r²SCAN gives ZrAu₂Al₂(100) [P4/nmm, no. 129] (4.1 Å film) a surface energy of 1.30 J/m². r²SCAN gives LaPd₃Sn [Imma, no. 74] a theoretical band gap of 0.00 eV. r²SCAN+rVV10 predicts that Si₆GeSn₅ [Cm, no. 8] has a density of states within about 0.4 eV of the Fermi level of 0.096 states/eV per atom. r²SCAN gives SrNiCu₂(112̄0) [R3̄m, no. 166] (6.2 Å film) a density of states within about 0.2 eV of the Fermi level of 0.630 states/eV per atom. r²SCAN predicts that Y₂Ag₂Sn(100) [P4/mbm, no. 127] (11.4 Å film) has a surface energy of 1.10 J/m². HSE06 gives BeCdSn₂As₄ [I4̄2m, no. 121] a theoretical widest gap near the Fermi level of 0.643 eV and a theoretical gap between filled and empty levels of 0.643 eV. HSE06 gives Ca₂MgTe₃ [Immm, no. 71] a formation energy of -1.52 eV per atom. PET-OMAD-S (machine-learned potential) gives Nb₆W [C2/m, no. 12] a bulk modulus of 162 GPa. HISS gives ordered In₀.₅Ga₀.₅F₃(112̄0) [R3̄, no. 148] (10.3 Å film) an ionization potential of 12.25 eV. GGA-PBEsol gives V substituting for Zn (site 1 of 3) in Cd3HgZn3Te7 [R3m] (1 in 9) a substitution energy of 1.59 eV. GGA-PBEsol predicts that a neutral tantalum monovacancy (V_Ta) (site 1 of 2) in Ta₃WMo₄ [P4/mmm, no. 123] (32-atom cell, from the pure elements) has a formation energy of 5.06 eV. GGA-PBEsol predicts that a nickel dopant on a copper site (Ni_Cu) in Sc₂Rh₅CuB₂ [P4/mbm, no. 127] (1 in 4) has a density of states within about 0.4 eV of the Fermi level of 0.551 states/eV per atom.